Cu2ZrSe3 [No. 11] / r2SCAN+D3(BJ) (remark: doubtful) / reciprocal of the direction-averaged inverse hole effective mass: 0.766 m0
ordered Cs0.5Na2Li0.5Bi [No. 156] / HSE06 / mixing energy relative to CsNa5Bi2 and CsLi5Bi2 in the P3m1 structure: 31.99 meV/atom
Pt2AgAuGa4 [No. 6] / HSE06 / cell volume per atom: 17 Å3/atom
Mg2Ni3Si [R-3m], neutral Mg-on-Ni antisite, 24-atom cell / OFR2 / average DOS within approximately ±0.4 eV of the Fermi level: 0.427 states/eV per atom